| compound | system | functional | remark | binding energy (positive if bound) relative to 2 separate atoms of interstitial H 5.1 Å into the amorphous Al2O3 (Fermi level at mid-gap of GaN) [eV] |
|---|---|---|---|---|
| complex of one oxygen vacancy and 2 hydrogen atoms near the interface of Al2O3 on GaN(0001) | interface 1, GaN (0001) (Ga face)/amorphous Al2O3, d = 1.1 Å into the Al2O3 | HSE06 | one site in one model; includes a wider rearrangement of the stack; a lower structure may be missing; not checked against measurements | -1.95 |